Simulation summary

1. freestanding Hf0.5Zr0.5O2 membrane with (111) faces and 6 cation layers, derived from the polar oIII polymorph (Pca2_1), polar axis c, Hf and Zr in alternate planes, with 1 × (OH⁻ added on the positive face and H⁺ added on the negative face), doped with 1 La for Hf and 1 interstitial H per 45 Å² cell, dopants in the middle layers: LDA on r2SCAN+rVV10 geometries (remark: not checked against measurements; sensitive to the arrangement of H; its sign can depend on which middle layer the dopants took) Δ[E_vac(+P face) − E_vac(−P face)] on doping -0.18 eV
2. freestanding Hf0.5Zr0.5O2 membrane with (001) faces and 6 cation layers, derived from the polar oIII polymorph (Pca2_1), polarization along c, alternating Hf and Zr planes, 1×2 surface cell, 2 × (OH⁻ on +P, H⁺ on −P), 2 Ga on Hf sites and 1 O vacancy per 53 Å² cell, dopants mid-film: LDA on r2SCAN+rVV10 geometries (remark: not checked against measurements; the doped film is only metastable; includes a lasting rearrangement of the host; includes a rearrangement of a face; sensitive to the arrangement of H; its sign can depend on which middle layer the dopants took) Δ[E_vac(+P face) − E_vac(−P face)] on doping -1.04 eV
3. m-Hf0.5Zr0.5O2 (-111) slab in vacuum (P21/c, 6 cation layers), Hf and Zr in alternate planes, with 2 H2O taken up on each face, doped with 1 Sr for Hf and 1 O vacancy per 44 Å² cell, dopants in the outermost cation layer at the face with the higher vacuum level before doping: LDA on r2SCAN+rVV10 geometries (remark: not checked against measurements; sensitive to the arrangement of H) ΔE_vac(doped) − ΔE_vac(undoped), both taken as the originally higher-E_vac face minus the originally lower one -0.74 eV
4. freestanding Hf0.5Zr0.5O2 membrane with (001) faces and 6 cation layers, derived from the polar oIII polymorph (Pca2_1), polarization along c, alternating Hf and Zr planes, 1×2 surface cell, 2 × (OH⁻ on +P, H⁺ on −P), 2 Dy on Hf sites and 1 O vacancy per 53 Å² cell, dopants mid-film: PBEsol on r2SCAN+rVV10 geometries (remark: not checked against measurements; includes the doped film's leaving its phase; includes a move of the O vacancy to the surface; sensitive to the arrangement of H; its sign can depend on which middle layer the dopants took) Δ[E_vac(+P face) − E_vac(−P face)] on doping -2.71 eV